Computed values

near-interface V_C for SiO2 on polar-face 4H-SiC (model 3), depth 0.7 Å in 4H-SiC from interface 2, C-face (000-1) 4H-SiC/SiO2, 4-fold Si-coordinated site
functional: HSE06
remark: one site in one model; one charge is only metastable; the defect moves or rebonds away from this site; includes a wider rearrangement of the stack; this method missed its lab check
transition level above valence band of amorphous SiO2 (0/-1): 7.97 eV
transition level below conduction band of amorphous SiO2 (0/-1): -0.50 eV
transition level above valence band of 4H-SiC (0/-2): 4.18 eV
transition level below conduction band of 4H-SiC (0/-2): -1.04 eV
transition level above valence band of amorphous SiO2 (0/-2): 6.82 eV
transition level below conduction band of amorphous SiO2 (0/-2): 0.65 eV